Compound, Symmetry, System, Method, Remark, Result
zinc-blende AlAs, F-43m, "Ti on Al's site, in its lowest form at each charge", HSE06, not checked against measurements, "one third of the trace of the isotropic elastic dipole tensor, Tr(P)/3, in the -1 charge state with the Fermi energy at the valence-band edge (positive if the defect expands the lattice) 4.4 eV"
bare monoclinic HfO2(-111), -, "C atom (in C3H5O2; bonded to 3 H and C) of reacted EtCOOH (split into C3H5O2 (on Hf) and H (on O)), coverage 0.76 per nm²", HSE06 ΔSCF on r2SCAN+rVV10 geometries, "its lab check passed, but had no case like this; other products may be lower", binding energy Eb of the carbon 1s level with respect to the vacuum level of the surface without adsorbates (calibrated to one measured line) 290.21 eV